| Formula | Symmetry | Theory | Elastic constant C13 [GPa] | Elastic constant C33 [GPa] | Elastic constant C44 [GPa] | ν_VRH |
|---|---|---|---|---|---|---|
| Sb4S3SeTe2 | R3m | rVV10 | 24.40 | 45.29 | 24.02 | 0.267 |